Simulation summary

short-circuited HfN(111)/Al0.75Y0.25N(0001)/HfN(111) capacitor with a wurtzite film and N-terminated electrodes, monodomain ordered-alloy ferroelectric (zigzag minority-cation chains) 8 cation layers thick, B1 HfN constrained to its in-plane lattice, abrupt interfaces / PBEsol with a finer k-mesh on r2SCAN+rVV10 geometries (remark: the same calculation in HSE06 missed its lab check; an electrode reconstructed) / EC − EF at the interface that the polarisation points away from: 2.12 eV / electron Schottky barrier height with polarization pointing toward the interface: 1.39 eV / hole barrier height for polarization directed away from the interface: 0.65 eV / hole Schottky barrier height with polarization pointing toward the interface: 1.38 eV
a shorted capacitor of polar (Pca21) Hf0.5Zr0.5O2 (001) between Mo(110) electrodes, 8 cation planes thick, ordered alloy, bcc Mo strained to fit the film, abrupt single-domain model, polarization counted from cubic fluorite, with Al in place of the metal of the electrode's first plane at its top interface, polarized away from the top interface / r2SCAN+rVV10 (remark: the same calculation in HSE06 missed its lab check; an electrode reconstructed) / EC − EF at the interface that the polarisation points away from: 1.29 eV / electron Schottky barrier height with polarization pointing toward the interface: 1.47 eV / hole barrier height for polarization directed away from the interface: 3.32 eV / hole Schottky barrier height with polarization pointing toward the interface: 3.13 eV
shorted PbTiO3-based FeCAP (P4mm phase, (001) orientation) with Pt(001) electrodes, 17 cation planes, terminated by PbO, fcc Pt lattice-matched to the film, abrupt interfaces, single-domain polarization, all outermost cations at the top interface substituted by Ba, downward polarization (away from the top) / RPBE on r2SCAN+rVV10 geometries (remark: the same calculation in HSE06 missed its lab check) / EC − EF at the interface that the polarisation points away from: 1.34 eV / electron Schottky barrier height with polarization pointing toward the interface: 0.77 eV / hole barrier height for polarization directed away from the interface: 0.43 eV / hole Schottky barrier height with polarization pointing toward the interface: 0.99 eV
shorted PbTiO3-based FeCAP (P4mm phase, (001) orientation) with Ir(001) electrodes, N = 16 cation planes, terminations TiO2 (bottom) and PbO (top), Ir electrodes, fcc, in-plane lattice set by the film, sharp interfaces, single domain, P away from the top interface / PBEsol with a finer k-mesh on r2SCAN+rVV10 geometries (remark: the same calculation in HSE06 missed its lab check; carriers spilled into the film in r2SCAN+rVV10, so barriers and fields reflect a pinned band edge, not the interface) / EC − EF at the interface that the polarisation points away from: 0.60 eV / electron Schottky barrier height with polarization pointing toward the interface: -0.41 eV / hole barrier height for polarization directed away from the interface: 1.03 eV / hole Schottky barrier height with polarization pointing toward the interface: 2.05 eV
a shorted capacitor of polar (Pca21) Hf0.5Zr0.5O2 (001) between RuAl(110) electrodes, 8 cation planes thick, ordered alloy, CsCl-type RuAl strained to fit the film, abrupt single-domain model, polarization counted from cubic fluorite, with 1/2 H added for each outermost cation at its top interface, polarized away from the top interface / HSE06 band edges on the r2SCAN+rVV10 line-up (remark: this method missed its lab check) / EC − EF at the interface that the polarisation points away from: 1.90 eV / electron Schottky barrier height with polarization pointing toward the interface: 2.12 eV / hole barrier height for polarization directed away from the interface: 3.87 eV / hole Schottky barrier height with polarization pointing toward the interface: 3.65 eV
wurtzite-phase Al0.67Sc0.33N(0001) layer between two niobium (111) contacts held at the same potential, bcc niobium constrained to the film's in-plane cell, ordered alloy 8 cationic layers thick with minority cations along zigzag chains, one domain, sharp interfaces / PBEsol with a finer k-mesh on r2SCAN+rVV10 geometries (remark: the same calculation in HSE06 missed its lab check; the electrode is strained by up to 5.3%) / EC − EF at the interface that the polarisation points away from: 0.87 eV / electron Schottky barrier height with polarization pointing toward the interface: 0.66 eV / hole barrier height for polarization directed away from the interface: 1.92 eV / hole Schottky barrier height with polarization pointing toward the interface: 2.13 eV
shorted BaTiO3-based FeCAP (P4mm phase, (001) orientation) with Pd(001) electrodes, 17 cation planes thick, TiO2-terminated, fcc Pd electrodes strained to the film, abrupt single-domain model / PBEsol in Quantum ESPRESSO on r2SCAN+rVV10 geometries (remark: the same calculation in HSE06 missed its lab check; carriers spilled into the film in r2SCAN+rVV10, so barriers and fields reflect a pinned band edge, not the interface) / EC − EF at the interface that the polarisation points away from: 0.31 eV / electron Schottky barrier height with polarization pointing toward the interface: -0.27 eV / hole barrier height for polarization directed away from the interface: 1.50 eV / hole Schottky barrier height with polarization pointing toward the interface: 2.08 eV
short-circuited Ru(0001)/Hf0.5Zr0.5O2(111)/Ru(0001) capacitor with a polar Pca2_1 film, 6 cation planes thick, ordered alloy, hcp Ru strained to fit the film, abrupt single-domain model, polarization counted from cubic fluorite, with Sn in place of all the outermost cations at its top interface, polarized away from the top interface / HSE06 band edges on the r2SCAN+rVV10 line-up (remark: this method missed its lab check; the film became distorted at an interface) / EC − EF at the interface that the polarisation points away from: 2.91 eV / electron Schottky barrier height with polarization pointing toward the interface: 2.53 eV / hole barrier height for polarization directed away from the interface: 2.78 eV / hole Schottky barrier height with polarization pointing toward the interface: 3.15 eV
a shorted capacitor of tetragonal (P4mm) BaTiO3 (001) between Pt(001) electrodes, 17 cation planes thick, ending in BaO, fcc Pt strained to fit the film, abrupt single-domain model, with Ca in place of all the outermost cations at its top interface, polarized away from the top interface / RPBE on r2SCAN+rVV10 geometries (remark: the same calculation in HSE06 missed its lab check) / EC − EF at the interface that the polarisation points away from: 0.80 eV / electron Schottky barrier height with polarization pointing toward the interface: 0.98 eV / hole barrier height for polarization directed away from the interface: 1.11 eV / hole Schottky barrier height with polarization pointing toward the interface: 0.94 eV
a shorted capacitor of polar (Pca21) Hf0.5Zr0.5O2 (001) between Ta-ended TaN(111) electrodes, 8 cation planes thick, ordered alloy, rock-salt TaN strained to fit the film, abrupt single-domain model, polarization counted from cubic fluorite, with 1 O added for each outermost cation at its top interface, polarized away from the top interface / LDA on r2SCAN+rVV10 geometries (remark: the same calculation in HSE06 missed its lab check) / EC − EF at the interface that the polarisation points away from: 0.69 eV / electron Schottky barrier height with polarization pointing toward the interface: 1.51 eV / hole barrier height for polarization directed away from the interface: 3.32 eV / hole Schottky barrier height with polarization pointing toward the interface: 2.50 eV
a shorted capacitor of wurtzite Al0.67Sc0.33N (0001) on Pt(111) and under Pd(111), 8 cation planes thick, ordered alloy with zigzag chains of the rarer cation, fcc Pt and fcc Pd strained to fit the film, abrupt single-domain model, polarized away from the top interface / LDA on r2SCAN+rVV10 geometries (remark: the same calculation in HSE06 missed its lab check) / EC − EF at the interface that the polarisation points away from: 1.70 eV / electron Schottky barrier height with polarization pointing toward the interface: 1.76 eV / hole barrier height for polarization directed away from the interface: 1.07 eV / hole Schottky barrier height with polarization pointing toward the interface: 1.00 eV
TiN/o-Hf0.5Zr0.5O2/TiN stack in short circuit ((001)-oriented Pca2_1 film, N-terminated (111) electrodes), t = 8 cation layers, ordered alloy, B1 TiN strain-matched to the film, abrupt monodomain model, P = 0 for cubic fluorite, 1/2 excess H per outermost cation at the top interface, P pointing from top to bottom / RPBE on r2SCAN+rVV10 geometries (remark: the same calculation in HSE06 missed its lab check; an electrode reconstructed) / EC − EF at the interface that the polarisation points away from: 1.82 eV / electron Schottky barrier height with polarization pointing toward the interface: 4.00 eV / hole barrier height for polarization directed away from the interface: 2.39 eV / hole Schottky barrier height with polarization pointing toward the interface: 0.21 eV
RuO2/o-Hf0.5Zr0.5O2/RuO2 stack in short circuit ((001)-oriented Pca2_1 film, O-terminated (100) electrodes), 8 cation planes thick, ordered alloy, rutile RuO2 strained to fit the film, abrupt single-domain model, polarization counted from cubic fluorite, with 1 O added for each outermost cation at its top interface, polarized toward the top interface / LDA on r2SCAN+rVV10 geometries (remark: the same calculation in HSE06 missed its lab check; carriers spilled into the film in r2SCAN+rVV10, so barriers and fields reflect a pinned band edge, not the interface) / EC − EF at the interface that the polarisation points away from: 3.10 eV / electron Schottky barrier height with polarization pointing toward the interface: 4.52 eV / hole barrier height for polarization directed away from the interface: 0.95 eV / hole Schottky barrier height with polarization pointing toward the interface: -0.47 eV
wurtzite-phase Al0.67Sc0.33N(0001) layer between two platinum (111) contacts held at the same potential, 8 cation planes, zigzag-chain alloy, strained fcc platinum electrodes, atomically sharp interfaces, single domain, Ta interlayer substituting the first metal plane of the top electrode, polarization pointing toward the top electrode / LDA on r2SCAN+rVV10 geometries (remark: the same calculation in HSE06 missed its lab check; an electrode reconstructed) / EC − EF at the interface that the polarisation points away from: 1.53 eV / electron Schottky barrier height with polarization pointing toward the interface: 1.45 eV / hole barrier height for polarization directed away from the interface: 1.23 eV / hole Schottky barrier height with polarization pointing toward the interface: 1.31 eV
short-circuited capacitor of tetragonal P4mm PbZr0.5Ti0.5O3(001) with O-terminated RuO2(101) electrodes, 11 cation planes thick, ending in (Zr,Ti)O2, ordered alloy, rutile RuO2 strained to fit the film, abrupt single-domain model / RPBE on r2SCAN+rVV10 geometries (remark: the same calculation in HSE06 missed its lab check; the electrode is strained by up to 5.5%; an electrode reconstructed; sensitive to spin) / EC − EF at the interface that the polarisation points away from: 2.03 eV / electron Schottky barrier height with polarization pointing toward the interface: 0.95 eV / hole barrier height for polarization directed away from the interface: 0.49 eV / hole Schottky barrier height with polarization pointing toward the interface: 1.58 eV
short-circuited W(110)/Hf0.5Zr0.5O2(001)/W(110) capacitor with a polar Pca2_1 film, bcc tungsten constrained to the film's in-plane cell, ordered alloy 8 cationic layers thick, one domain, sharp interfaces, 1/2 surplus fluorine per outer-layer cation on the top-electrode side, polarization defined against cubic fluorite and pointing to that side / RPBE on r2SCAN+rVV10 geometries (remark: the same calculation in HSE06 missed its lab check) / electron Schottky barrier height with polarization pointing toward the interface: 1.95 eV
wurtzite Al0.86B0.14N(0001) capacitor with W-terminated WN(0001) electrodes under short-circuit boundary conditions, 8 cation layers, ordered alloy with the minority cation in zigzag chains, NiAs-structure WN electrodes strained to the film's in-plane lattice, single domain / TASK on r2SCAN+rVV10 geometries (remark: the same calculation in HSE06 missed its lab check; the electrode is strained by up to 5.5%; an interface reacted) / EC − EF at the interface that the polarisation points away from: 2.92 eV / electron Schottky barrier height with polarization pointing toward the interface: 3.21 eV / hole barrier height for polarization directed away from the interface: 3.21 eV / hole Schottky barrier height with polarization pointing toward the interface: 2.92 eV
a shorted capacitor of wurtzite Al0.86B0.14N (0001) between Pt(111) electrodes, 8 cation planes thick, ordered alloy with zigzag chains of the rarer cation, fcc Pt strained to fit the film, abrupt single-domain model / PBEsol with a finer k-mesh on r2SCAN+rVV10 geometries (remark: the same calculation in HSE06 missed its lab check; an electrode reconstructed) / EC − EF at the interface that the polarisation points away from: 3.31 eV / electron Schottky barrier height with polarization pointing toward the interface: 3.26 eV / hole barrier height for polarization directed away from the interface: 1.15 eV / hole Schottky barrier height with polarization pointing toward the interface: 1.19 eV
shorted PbZr0.5Ti0.5O3-based FeCAP (P4mm phase, (001) orientation) with Ni(001) electrodes, film thickness 17 cation planes ending in (Zr,Ti)O2, alloy treated as ordered, fcc Ni matched to the film, single-domain model with abrupt interfaces / PBEsol with a finer k-mesh on r2SCAN+rVV10 geometries (remark: the same calculation in HSE06 missed its lab check; carriers spilled into the film in r2SCAN+rVV10, so barriers and fields reflect a pinned band edge, not the interface) / EC − EF at the interface that the polarisation points away from: 1.25 eV / electron Schottky barrier height with polarization pointing toward the interface: -0.14 eV / hole barrier height for polarization directed away from the interface: 1.17 eV / hole Schottky barrier height with polarization pointing toward the interface: 2.56 eV
a shorted capacitor of polar (Pca21) ZrO2 (111) between Ru(0001) electrodes, 6 cation planes thick, hcp Ru strained to fit the film, abrupt single-domain model, polarization counted from cubic fluorite, with 1/2 O removed for each outermost cation at its top interface, polarized away from the top interface / LDA on r2SCAN+rVV10 geometries (remark: the same calculation in HSE06 missed its lab check) / EC − EF at the interface that the polarisation points away from: 1.15 eV / electron Schottky barrier height with polarization pointing toward the interface: 1.51 eV / hole barrier height for polarization directed away from the interface: 2.60 eV / hole Schottky barrier height with polarization pointing toward the interface: 2.24 eV
shorted KNbO3-based FeCAP (P4mm phase, (001) orientation) with Fe(001) electrodes, 17 cation-containing layers, KO facing the electrodes, body-centred cubic Fe strained into registry with the film, atomically abrupt, monodomain / r2SCAN+rVV10 (remark: the same calculation in HSE06 missed its lab check; sensitive to the k-mesh; carriers spilled into the film in r2SCAN+rVV10, so barriers and fields reflect a pinned band edge, not the interface) / EC − EF at the interface that the polarisation points away from: 0.37 eV / electron Schottky barrier height with polarization pointing toward the interface: -0.48 eV / hole barrier height for polarization directed away from the interface: 1.60 eV / hole Schottky barrier height with polarization pointing toward the interface: 2.45 eV
short-circuited capacitor of tetragonal P4mm BaTiO3(001) with VN(001) electrodes, 16 cation planes thick, ending in TiO2 below and BaO above, rock-salt VN strained to fit the film, abrupt single-domain model, polarized toward the top interface / LDA on r2SCAN+rVV10 geometries (remark: the same calculation in HSE06 missed its lab check; carriers spilled into the film in r2SCAN+rVV10, so barriers and fields reflect a pinned band edge, not the interface) / EC − EF at the interface that the polarisation points away from: -0.18 eV / electron Schottky barrier height with polarization pointing toward the interface: -0.08 eV / hole barrier height for polarization directed away from the interface: 1.95 eV / hole Schottky barrier height with polarization pointing toward the interface: 1.86 eV
short-circuited Mo(110)/ZrO2(001)/Mo(110) capacitor with a polar Pca2_1 film, 8 cation planes thick, bcc Mo strained to fit the film, abrupt single-domain model, polarization counted from cubic fluorite, with 1/2 O added for each outermost cation at its top interface, polarized toward the top interface / PBEsol on r2SCAN+rVV10 geometries (remark: the same calculation in HSE06 missed its lab check) / EC − EF at the interface that the polarisation points away from: 1.18 eV / electron Schottky barrier height with polarization pointing toward the interface: 1.16 eV / hole barrier height for polarization directed away from the interface: 2.67 eV / hole Schottky barrier height with polarization pointing toward the interface: 2.69 eV
short-circuited TiC(111)/Zn0.67Mg0.33O(0001)/TiC(111) capacitor with a wurtzite film and C-terminated electrodes, rock-salt TiC contacts strained to fit a film 8 cation layers thick, ordered alloy with the less common cation in zigzag chains, single polarization domain / r2SCAN+rVV10 (remark: the same calculation in HSE06 missed its lab check; the electrode is strained by up to 6.1%; an electrode reconstructed; an interface reacted) / EC − EF at the interface that the polarisation points away from: 1.49 eV / electron Schottky barrier height with polarization pointing toward the interface: 0.32 eV / hole barrier height for polarization directed away from the interface: 0.68 eV / hole Schottky barrier height with polarization pointing toward the interface: 1.86 eV
a shorted capacitor of wurtzite Al0.86B0.14N (0001) between Nb-ended NbN(111) electrodes, 8 cation planes thick, ordered alloy with zigzag chains of the rarer cation, rock-salt NbN strained to fit the film, single domain / PBEsol on r2SCAN+rVV10 geometries (remark: the same calculation in HSE06 missed its lab check; an electrode reconstructed; an interface reacted) / EC − EF at the interface that the polarisation points away from: 1.68 eV / electron Schottky barrier height with polarization pointing toward the interface: 2.07 eV / hole barrier height for polarization directed away from the interface: 2.76 eV / hole Schottky barrier height with polarization pointing toward the interface: 2.36 eV
short-circuited Ru(0001)/HfO2(111)/Ru(0001) capacitor with a polar Pca2_1 film, 6 cation planes thick, hcp Ru strained to fit the film, abrupt single-domain model, polarization counted from cubic fluorite, with 1/2 O removed and 1/2 F added for each outermost cation at its top interface, polarized away from the top interface / PBEsol with a finer k-mesh on r2SCAN+rVV10 geometries (remark: the same calculation in HSE06 missed its lab check) / EC − EF at the interface that the polarisation points away from: 1.59 eV / electron Schottky barrier height with polarization pointing toward the interface: 2.03 eV / hole barrier height for polarization directed away from the interface: 2.79 eV / hole Schottky barrier height with polarization pointing toward the interface: 2.34 eV
shorted KNbO3-based FeCAP (P4mm phase, (001) orientation) with V(001) electrodes, 16 cation planes thick, ending in NbO2 below and KO above, bcc V strained to fit the film, abrupt single-domain model, polarized away from the top interface / HSE06 band edges on the r2SCAN+rVV10 line-up (remark: this method missed its lab check; the electrode is strained by up to 5.8%; sensitive to the k-mesh; carriers spilled into the film in r2SCAN+rVV10, so barriers and fields reflect a pinned band edge, not the interface) / EC − EF at the interface that the polarisation points away from: -0.16 eV / electron Schottky barrier height with polarization pointing toward the interface: 0.00 eV / hole barrier height for polarization directed away from the interface: 3.07 eV / hole Schottky barrier height with polarization pointing toward the interface: 2.92 eV
shorted capacitor with a tetragonal BaTiO3 (001) ferroelectric layer (P4mm) on SrRuO3(001) with SrO termination and under Ag(001), thickness 17 cation planes, TiO2 ending, SrRuO3 (cubic perovskite) and Ag (fcc) strained to fit the film, abrupt monodomain, downward polarization reached by spontaneous reversal of an initially upward one / spin-polarized r2SCAN+rVV10 on geometries relaxed without spin (remark: the same calculation in HSE06 missed its lab check; sensitive to spin; carriers spilled into the film in r2SCAN+rVV10, so barriers and fields reflect a pinned band edge, not the interface) / EC − EF at the interface that the polarisation points away from: -0.01 eV / electron Schottky barrier height with polarization pointing toward the interface: 0.03 eV / hole barrier height for polarization directed away from the interface: 2.24 eV / hole Schottky barrier height with polarization pointing toward the interface: 2.20 eV
short-circuited TiN(111)/Al0.67Sc0.33N(0001)/TiN(111) capacitor with a wurtzite film and N-terminated electrodes, monodomain ordered-alloy ferroelectric (zigzag minority-cation chains) 8 cation layers thick, B1 TiN constrained to its in-plane lattice, abrupt interfaces / PBEsol in Quantum ESPRESSO on r2SCAN+rVV10 geometries (remark: the same calculation in HSE06 missed its lab check; the electrode is strained by up to 5.6%) / EC − EF at the interface that the polarisation points away from: 2.13 eV / electron Schottky barrier height with polarization pointing toward the interface: 2.15 eV / hole barrier height for polarization directed away from the interface: 0.67 eV / hole Schottky barrier height with polarization pointing toward the interface: 0.65 eV
short-circuited TiN(111)/AlN(0001)/TiN(111) capacitor with a wurtzite film and Ti-terminated electrodes, 8 cation planes thick, rock-salt TiN strained to fit the film, abrupt single-domain model, with 1 N added for each outermost cation at its top interface, polarized toward the top interface / RPBE on r2SCAN+rVV10 geometries (remark: the same calculation in HSE06 missed its lab check) / EC − EF at the interface that the polarisation points away from: 1.90 eV / electron Schottky barrier height with polarization pointing toward the interface: 2.75 eV / hole barrier height for polarization directed away from the interface: 2.46 eV / hole Schottky barrier height with polarization pointing toward the interface: 1.61 eV
ZrN/o-ZrO2/ZrN stack in short circuit ((001)-oriented Pca2_1 film, Zr-terminated (111) electrodes), d = 8 cation planes, B1-phase ZrN strained to be commensurate with the film, one domain, abrupt junctions, P referred to the cubic fluorite parent phase / r2SCAN+rVV10 (remark: the same calculation in HSE06 missed its lab check; the electrode is strained by up to 6.2%; a band edge is near the Fermi level in r2SCAN+rVV10, so carriers may spill into the film; electrons in the film probably pin an interface's barrier) / EC − EF at the interface that the polarisation points away from: 0.77 eV / electron Schottky barrier height with polarization pointing toward the interface: 0.16 eV
shorted PbZr0.5Ti0.5O3-based FeCAP (P4mm phase, (001) orientation) with Rh(001) electrodes, 16 cation planes thick, ending in (Zr,Ti)O2 below and PbO above, ordered alloy, fcc Rh strained to fit the film, single domain, polarized toward the top interface / HSE06 band edges on the r2SCAN+rVV10 line-up (remark: this method missed its lab check; the electrode is strained by up to 6.0%) / EC − EF at the interface that the polarisation points away from: 1.79 eV / electron Schottky barrier height with polarization pointing toward the interface: 1.53 eV / hole barrier height for polarization directed away from the interface: 1.74 eV / hole Schottky barrier height with polarization pointing toward the interface: 2.01 eV